hexagonal Ti5Sb3N in P63/mcm, No. 193, 121Sb Mössbauer spectrum; DFT (r2SCAN); δIS (Sb, rel. to InSb): 1.73 mm/s; quadrupolar coupling constant at the Sb nucleus: 7.97 mm/s; EFG tensor eigenvalue Vzz for Sb: -18.2 ×10²¹ V/m²; Sb-site field-gradient asymmetry parameter: 0.86
Y3BiSb2 in Immm, 121Sb Mössbauer spectrum; r2SCAN+rVV10; δIS (Sb, rel. to InSb): 1.49 mm/s; quadrupolar coupling constant at the Sb nucleus: -0.24 mm/s; EFG tensor eigenvalue Vzz for Sb: 0.56 ×10²¹ V/m²; Sb-site field-gradient asymmetry parameter: 0.41
orthorhombic LaCo2SbN in Cmcm, No. 63, 121Sb Mössbauer spectrum; DFT (r2SCAN); δIS (Sb, rel. to InSb): 2.28 mm/s; quadrupolar coupling constant at the Sb nucleus: 1.04 mm/s; EFG tensor eigenvalue Vzz for Sb: -2.36 ×10²¹ V/m²; Sb-site field-gradient asymmetry parameter: 0.69
monoclinic CdSbAt in P21/m, No. 11, 121Sb Mössbauer spectrum; r2SCAN+rVV10; δIS (Sb, rel. to InSb): -0.62 mm/s; quadrupolar coupling constant at the Sb nucleus: 13.61 mm/s; EFG tensor eigenvalue Vzz for Sb: -31.0 ×10²¹ V/m²; Sb-site field-gradient asymmetry parameter: 0.49
CaMg2SbN in P4/mmm, 121Sb Mössbauer spectrum; DFT (r2SCAN); δIS (Sb, rel. to InSb): 1.47 mm/s; quadrupolar coupling constant at the Sb nucleus: -7.99 mm/s; EFG tensor eigenvalue Vzz for Sb: 18.2 ×10²¹ V/m²; Sb-site field-gradient asymmetry parameter: 0.00
La2Pt8Sb in Amm2, 121Sb Mössbauer spectrum; DFT (r2SCAN); δIS (Sb, rel. to InSb): 2.60 mm/s; quadrupolar coupling constant at the Sb nucleus: -3.10 mm/s; EFG tensor eigenvalue Vzz for Sb: 7.08 ×10²¹ V/m²; Sb-site field-gradient asymmetry parameter: 0.55
orthorhombic La6Ag5Sb in Immm, No. 71, 121Sb Mössbauer spectrum; DFT (r2SCAN); δIS (Sb, rel. to InSb): 1.07 mm/s; quadrupolar coupling constant at the Sb nucleus: 0.81 mm/s; EFG tensor eigenvalue Vzz for Sb: -1.85 ×10²¹ V/m²; Sb-site field-gradient asymmetry parameter: 0.11
tetragonal Y5Al2Sb in I4/mcm, No. 140, 121Sb Mössbauer spectrum; DFT (r2SCAN); δIS (Sb, rel. to InSb): 1.73 mm/s; quadrupolar coupling constant at the Sb nucleus: -0.63 mm/s; EFG tensor eigenvalue Vzz for Sb: 1.43 ×10²¹ V/m²; Sb-site field-gradient asymmetry parameter: 0.00
monoclinic CsCdSbS3 in P21/m, No. 11, 121Sb Mössbauer spectrum; r2SCAN+rVV10; δIS (Sb, rel. to InSb): -6.93 mm/s; quadrupolar coupling constant at the Sb nucleus: 9.71 mm/s; EFG tensor eigenvalue Vzz for Sb: -22.1 ×10²¹ V/m²; Sb-site field-gradient asymmetry parameter: 0.05
orthorhombic Y6SbS4 in Cmcm, No. 63, 121Sb Mössbauer spectrum; DFT (r2SCAN); δIS (Sb, rel. to InSb): 1.67 mm/s; quadrupolar coupling constant at the Sb nucleus: 6.17 mm/s; EFG tensor eigenvalue Vzz for Sb: -14.1 ×10²¹ V/m²; Sb-site field-gradient asymmetry parameter: 0.68
Pd6SbAs2 in C2/m, 121Sb Mössbauer spectrum; DFT (r2SCAN); δIS (Sb, rel. to InSb): 0.97 mm/s; quadrupolar coupling constant at the Sb nucleus: 5.84 mm/s; EFG tensor eigenvalue Vzz for Sb: -13.3 ×10²¹ V/m²; Sb-site field-gradient asymmetry parameter: 0.42
CdSnSbAs in I212121, 121Sb Mössbauer spectrum; r2SCAN+rVV10; δIS (Sb, rel. to InSb): -0.09 mm/s; quadrupolar coupling constant at the Sb nucleus: 10.79 mm/s; EFG tensor eigenvalue Vzz for Sb: -24.6 ×10²¹ V/m²; Sb-site field-gradient asymmetry parameter: 0.73